First-principles data

[GGA-PBEsol] Sr2Ag3Sb (P-6m2): 300 K nanowire resistivity for a square cross section 8 nm on a side = 45.6 μΩ cm